Simulation summary

| Formula | Space group | Functional | Remark | Magnetic moment [μ_B/atom] | measured |
|---|---|---|---|---|---|
| EuF3Li | Pm-3m, #221 | r2SCAN+rVV10 | - | 1.4 | - |
| AlCa2EuO5 | P4mm, #99 | r2SCAN | - | 0.7 | - |
| AgCl6Cs2Mn | I4/mmm, #139 | PBE | - | 0.4 | - |
| Al2Co3Zn | P-3m1, #164 | r2SCAN | the magnetic order is undecided | 0.0 | - |
| GeTe | Cmc21, #36 | r2SCAN+rVV10 | - | 0.0 | - |
| GaGd2Ir3 | R-3m, #166 | r2SCAN | - | 2.4 | - |
| CsZnPO4 | P-3 | r2SCAN | - | 0.0 | - |
| CsAc2CuS4 | Cmcm | r2SCAN+rVV10 | - | 0.0 | - |
| Li4Si | P-3m1, #164 | HSE06 | - | 0.0 | - |
| InLi4 | R-3m, #166 | r2SCAN | - | 0.0 | - |
| C4H2O2SCl2 | C2/c | r2SCAN+D4 | - | 0.0 | - |
| Ti2V2Mo5C9 | P-6m2 | r2SCAN | - | 0.0 | - |
| HMn3Ti3 | Fd-3m, #227 | r2SCAN | - | 0.1 | - |
| inverse spinel CuFe2O4 | Imma | r2SCAN+rVV10 | - | 1.6 | CuFe2O4 (spinel): saturation moment per atom = 0.186 μB |
| AlW4 | R-3m, #166 | PBE | - | 0.0 | - |
| Ir3La2Si2 | Cmcm, #63 | PBE | - | 0.0 | - |